HSE06 hybrid DFT run on V_O + S near the interface of a-SiO2 on a-InGaZnO4 (model 2), in the amorphous SiO2, 0.4 Å away from interface 1 (remark: one site in one model; a metastable level; the defect moves or rebonds away from this site; includes a wider rearrangement of the stack; this method missed its lab check) finished: thermodynamic transition level ε(+2/+1) relative to the valence band maximum of amorphous InGaZnO4 = 1.68 eV
HISS run on missing gallium atom with added H near the interface of amorphous HfO2 on amorphous InGaZnO4, in the amorphous InGaZnO4, 1.0 Å away from interface 1 (remark: one site in one model; includes a wider rearrangement of the stack; an unsure charge correction; its depth differs with its charge; the same calculation in HSE06 missed its lab check) finished: thermodynamic transition level ε(+3/+1) relative to the valence band maximum of amorphous InGaZnO4 = 1.74 eV, thermodynamic transition level ε(+1/0) relative to the valence band maximum of amorphous InGaZnO4 = 2.49 eV
HSE06 hybrid DFT run on interstitial H near the a-Al2O3/a-InGaZnO4 interface, amorphous Al2O3 layer, 5.2 Å away from interface 2, bonded to 1 oxygen when the charge is +1 and to 1 aluminum when it is -1 (remark: one site in one model; one charge is only metastable; its depth differs with its charge; this method missed its lab check) finished: thermodynamic transition level ε(+1/-1) relative to the valence band maximum of amorphous InGaZnO4 = 3.74 eV, depth of the (+1/-1) defect level below the conduction band edge of amorphous InGaZnO4 = -1.12 eV